DFT results

Crystal; Space group; Functional; Remark; net spin moment [μ_B/atom]
Y11BeW12O48; P1, No. 1; r2SCAN+U; the magnetic order is undecided; 0.01
Dy2Sn2O7; Fd-3m, No. 227; r2SCAN meta-GGA; 4f moments left out; 0.00